At the r2SCAN+rVV10 level, the reaction HfCl4 → HfCl3* + Cl* at a full inhibitor layer of aniline (bound by aniline → C6H6N* + ½ H2; 2.4 per nm²), less one molecule per cell, on bare Ta(110) (1.23 nm² cell) shows a q_Bader of the reacting Ta atom at the transition state of 0.22 e, a q_Bader of the reacting Hf atom at the transition state of 1.63 e and a q_Bader of the reacting Cl atom at the transition state of -0.71 e.

At the r2SCAN+rVV10 level, the reaction Mo(PhEt)2 → C16H19Mo* + H* (by C-H scission, with the H going to the surface's N; Mo(PhEt)2 = bis(ethylbenzene)molybdenum) on pristine cubic TaN(100), distorted (surface cell area 1.54 nm²) (remark: a structure isn't fully relaxed; the ideal slab's distortion is peculiar to this cell) shows a q_Bader of the reacting Ta atom at the transition state of 1.76 e, a q_Bader of the reacting N atom at the transition state of -1.71 e, a q_Bader of the reacting C atom at the transition state of -0.52 e and a q_Bader of the reacting H atom at the transition state of 0.25 e.